DFT results

Compound & Method & Remark & Reaction enthalpy at 298 K [kJ/mol] \\
\hline
gas-phase reaction CH3CHCO → CH2CHCO + H & CCSD(T)//PBE0-D3(BJ) & not checked against measurements & 377.4 \\